r²SCAN gives the Si(001) slab with an extra 3 Ge (model 434241) an E − E_start of -0.87 eV.